DFT results

Formula  Symmetry  Functional  Frohlich mass (hole) [mₑ]  Frohlich mass (electron) [mₑ]
tetragonal ordered Mg0.75Cd0.25Te  P-4m2, tetragonal  r2SCAN meta-GGA  0.87  0.19
GaAlO3  R32  r2SCAN meta-GGA  3.1  0.34
Y2SiO5  P21/c  r2SCAN meta-GGA  4.6  1.3
triclinic ordered Hf0.875Ti0.125O2  P1, triclinic  r2SCAN meta-GGA  2.3  14
tetragonal PbTiO3  P4mm, tetragonal  r2SCAN meta-GGA  0.59  1.4
BaSi(PO4)2  C2/m  r2SCAN meta-GGA  2.7  0.53
2H-WTe2  P63/mmc  r2SCAN meta-GGA  0.50  0.45
β-Al2TiO5  Cmcm  r2SCAN meta-GGA  1.2  3.0
beta-Y2Si2O7  -  r2SCAN meta-GGA  3.4  0.56
ZrO2  Pca21  r2SCAN meta-GGA  2.4  3.6
CdAlAsSe  R3m  r2SCAN meta-GGA  0.55  0.12
double perovskite Ba2InTaO6  -  r2SCAN meta-GGA  2.1  3.1